Computed values

crystal  space group  case  theory  z − z_bulk (z along the outward normal of the vicinal surface) [Å]  mean signed deviation of bond lengths from their bulk values [%]
Al  Fm-3m, No. 225  A-type step on the (111) surface, mean for Al atoms coordinated by 9 atoms within 3.41 Å, non-reconstructed (335) vicinal with single-height steps separating terraces of width 9.0 Å  PBEsol  0.00  -0.5